DFT-r2SCAN run on Co at the symmetric tilt GB in hcp Ru with boundary plane (11-23) and tilt axis [1-100], substitutional (Ru replaced), solute loading 1.21 atoms per nm² finished: minimum Co-Ru distance = 2.42 Å, q_Bader(Co solute) = 0.21 e, expansion normal to the boundary relative to the clean boundary = -0.03 Å